- CdBiS2Cl (space group C2/m), Te substituting for Cl, 1 in 6: r2SCAN+D3(BJ)-ATM total spin moment m$_{s}$ of the cell 1 μ_B, maximum atom-resolved spin moment 0.553 μ_B
- WZnO$_{4}$ (space group #13), As replacing Zn, 1 in 4: r2SCAN meta-GGA a-axis lattice constant 4.728 angstrom, cell parameter along the b axis 5.707 angstrom, cell parameter along the c axis 5.050 angstrom, average distance from the dopant site to its 6 nearest neighbors 2.205 angstrom, volumetric strain based on volume per atom 3.580 %
- Nb2CoNi3 (space group P63/mmc), (10-10) surface, 4.1 Å film: HISS N(E) within ~0.2 eV of E$_{F}$ 0.384 states/eV per atom, spin polarisation in the vicinity of the Fermi level 9.80 %, maximum atom-resolved spin moment 2.191 μ_B
- La2PtGa (space group P21/m): r2SCAN meta-GGA volume 26.9 Å3/atom
- Tl$_{2}$Cd$_{3}$Sb$_{3}$ (space group #2), Ga replacing Cd (3-fold site), 1 in 12: r2SCAN meta-GGA a-axis lattice constant 4.935 angstrom, cell parameter along the b axis 9.057 angstrom, cell parameter along the c axis 11.96 angstrom, average distance from the dopant site to its 3 nearest neighbors 2.819 angstrom, volumetric strain based on volume per atom -0.504 %
- VB (space group #141): HSE06 hybrid DFT calculated band-gap energy 0.00 eV [expt.: VB (Cmcm): band gap 0 eV (metallic, no gap)]
- GdCoSi3 (space group I4mm), Ni substituting for Si (5-fold site), 1 in 15: HSE06 hybrid DFT (remark: doubtful: it includes the strain energy of another functional's geometry) substitution energy -0.02 eV
- Ti$_{3}$Zr$_{2}$Ge$_{4}$(010) slab (space group #14), 3.4 Å film: r2SCAN meta-GGA N(E) within ~0.2 eV of E$_{F}$ 1.049 states/eV per atom